Calculated properties

formula & system & theory & remark & result \\
\hline
surface-fluorinated β-Ga$_{2}$O$_{3}$(010), 11.6 F nm⁻² & reaction Ga* + 3 F* + 3 Al(CH3)3(g) → Ga vacancy + Ga(CH3)3(g) + 3 AlF(CH3)2(g) at a top Ga atom (originally bonded to 3 F and 2 O), 1.37 nm² surface cell & rev-vdW-DF2//r²SCAN+rVV10 & r2SCAN+rVV10 missed its lab check on which materials etch; the surface is metastable, as it has a lower form & total reaction energy per atom removed 0.51 eV \\
gas-phase reaction HfCpCl3 + Si(OH)(NH2)3 → Hf(OSi(NH2)3)Cl3 + CpH & second reactant: a molecular model of a silanol on nitride; surface modeled: silicon nitride & PBE0-D3(BJ)//ωB97X-D3(BJ) & not checked against measurements; the new group bends back onto the metal, which a surface may not allow & heat of reaction ΔH at 298 K -23.7 kJ/mol \\
hydroxylated monoclinic ZrO$_{2}$($\bar{1}$11) with 4.5 bridging OH nm⁻² & reaction O-[C3H9Si]* + Hf(NMe2)4 → O-Hf(NMe2)3* + [C3H9Si]NMe2 (Hf(NMe2)4 = tetrakis(dimethylamido)hafnium) at a full inhibitor layer of (dimethylamino)trimethylsilane (bound by SiMe3(NMe2) + H* → SiC3H9* + C2H7N; 3.0 per nm²), less one molecule per cell,, 1.33 nm² supercell & rev-vdW-DF2//r²SCAN+rVV10 & not checked against measurements; from a constrained structure, not a true saddle & E$_{TS}$ − E(separated reactants) 1.36 eV; activation barrier from the adsorbed state 1.83 eV \\
the aqueous reaction H2O2 + Si(OH)(SiH3)3 → Si(OH)(OOH)(SiH3)2 + SiH4 & undissociated molecules at 1 mol/L in pure water, no explicit solvent & r²SCAN-D4/SMD//B3LYP-D4 & checked against only a few measurements & reaction Gibbs energy Δ$_{r}$G at 25 °C -78.1 kJ/mol \\
the aqueous cleavage of the Si-N bond of Si(NH2)-NH at a corner of the cage Si4(NH)6, whose other corners bear H (a cluster model of silicon nitride) by HF with H3O⁺ & 3 further explicit waters, etchant at 1 mol/L, its parts already together, direct path with no adduct & r²SCAN-D4/SMD//B3LYP-D4 & this method missed its lab check & G$_{rel}$ of the reactant complex (RC) at 25 °C, with the infinitely separated reactants set to zero -30.8 kJ/mol; Gibbs free energy of the transition state (Si–F formation, Si–N cleavage, 2 H transfers) relative to the separated reactants at 25 °C -19.5 kJ/mol; product-complex free energy at 25 °C, referenced to the free reactants -188.7 kJ/mol \\
gas-phase reaction Ta(NtBu)(NEtMe)3 + SiH4 → Ta(NtBu)H(NEtMe)2 + SiH3(NEtMe) & - & ωB97M-V//PBE0-D3(BJ) & not checked against measurements; the saddle lies below the separated products & single-step enthalpy barrier at 298 K from separated reactants 41.4 kJ/mol; one-step free-energy barrier at T = 298 K and p = 1 bar, measured from the isolated reactants 94 kJ/mol; one-step free-energy barrier at T = 500 K and p = 1 bar, measured from the isolated reactants 130 kJ/mol; one-step free-energy barrier at T = 700 K and p = 1 bar, measured from the isolated reactants 165 kJ/mol \\
decomposition of adsorbed Al(CH$_{3}$CH(CH$_{2}$)CH$_{3}$)2(Me-amd) to adsorbed Al(CH$_{3}$CH(CH$_{2}$)CH$_{3}$)(Me-amd) and CH$_{3}$CH(CH$_{2}$)CH$_{3}$ on the (110) surface of CoAl terminated by aluminum and cobalt & Me-amd: N,N'-dimethylacetamidinate & harmonic transition-state theory on RPBE//rev-vdW-DF2 & the program warned about an electronic state; the saddle has no imaginary mode on a rigid slab; the reactant is unbound in this method, so this means little & log10(k$_{1}$/s⁻¹), forward step, T = 200 °C 6.2; log10(k$_{1}$/s⁻¹), forward step, T = 300 °C 7.2; log10(k$_{1}$/s⁻¹), forward step, T = 400 °C 8.0 \\
Al-substituted Pbca Hf$_{0.5}$Zr$_{0.5}$O$_{2}$ (antipolar orthorhombic), Al/(all cations) = 6.25%, compensating O vacancy site fraction = 1.56% & lattice-matched to the polar phase's (111) plane under -1% biaxial strain, own minimum-energy orientation, cation disorder from a single Hf$_{15}$Zr$_{15}$Al$_{2}$O$_{63}$ SQS & r²SCAN+rVV10 & - & effective coordination of O atoms 3.4; average bond length of O 2.113 Å \\
rutile TiO2 with 2 Dy for Ti and 1 O vacancy in 12 formula units & lowest arrangement found, stress-free, space group P1, the ideal rutile cell's axes a ≤ b, single domain at 0 K and fixed strain & r²SCAN+rVV10 with PBEsol's Born charges and ε∞ & this method missed its lab check; the rutile cell is partly reconstructed; the rutile cell can't hold a distortion that may lower it; the cell is polar, so this may be a frozen ferroelectric's response; undoped rutile TiO2 comes out much too soft & effective dielectric constant along the c axis over a ±1 MV/cm field range 59.0; P$_{ind}$ (1 MV/cm, c axis, stiffer polarity) 4.24 μC/cm²; stored energy density U for a 1 MV/cm field in the less polarizable sense of the c axis 2.07 J/cm³; induced polarization at 1 MV/cm in the softer direction along the c axis 6.03 μC/cm²; electrostatic energy density stored under a field of 1 MV/cm applied in the softer sense of the c axis 3.35 J/cm³ \\
OH-covered a-SiO$_{2}$ with 4.1 OH nm⁻² & reaction O-H* + (O)2BCl* → (O)3B* + HCl (later ligand exchange; following O-H* + BCl3 → O-BCl2* + HCl and then O-H* + O-BCl2* → (O)2BCl* + HCl; the grafted B is bonded to two O of the surface), 1.45 nm² surface cell & RPBE//r²SCAN+rVV10 & r2SCAN+rVV10 missed its lab check on barriers; may be largely strain; one patch of a glass that a learned potential made & activation energy relative to the initial point of the path 1.97 eV; reverse barrier from the adsorbed products 0.67 eV \\
amorphous mixed oxide of indium, gallium and zinc in the atomic proportions 4:2:3 & In atom (bonded to 5 O and 1 H; to 6 O without the defect; 2.05 Å from the defect) at an O vacancy holding two H (charge +2; as one H on metal and a hydroxyl; the missing O was bonded to 3 In; nearest metals In at 2.0 Å, In at 2.2 Å, In at 2.2 Å, Ga at 3.0 Å and Zn at 3.1 Å) & r2SCAN meta-GGA & not checked against measurements; a learned potential made the glass; without the cell's charged background, about 0.2 eV higher per unit of positive charge; with the core hole its sign may differ & initial-state In 1s core-level shift (CLS) from the mean In binding energy in the defect-free film 0.56 eV; defect-induced initial-state shift in the In 1s binding energy of the same atom 0.66 eV \\
first intermediate in the aqueous cleavage of the Si-N bond of Si(NHSiH3)3-NH2 (a cluster model of silicon nitride) by water (helped by acetic acid) & 3 further explicit waters, etchant at 1 mol/L, associative path; at this point: adduct & B3LYP-D4/C-PCM & - & r(Si–N_leaving) 2.014 Å; length of the new Si-O bond 1.869 Å; angle between the newly bound group and the leaving group at the reaction center 176 deg \\